Simulation summary

MgCoNiGa (P4/nmm) by DFT (r2SCAN) => energy of formation -0.2 eV per atom